Computed values

Sc2Zn2Sn (space group P4/mbm); LDA (remark: doubtful); N(E) within ~0.2 eV of EF 0.508 states/eV per atom